HSE06 predicts that CaIn2I4 in C2/m has a theoretical E_g of 2.91 eV. evGW0@r²SCAN gives Ca2CdO3 in P-3m1 a theoretical E_g of 4.35 eV. PBEsol0 predicts that LiNbN2 in R-3m has a theoretical E_g of 2.60 eV. evGW@r²SCAN predicts that Na2HgGeS4 in I-42m has a theoretical E_g of 3.14 eV.